RuB4 (Pnnm), at 6 GPa
functional: DFT-PBE
cell volume per atom: 8 A^3/atom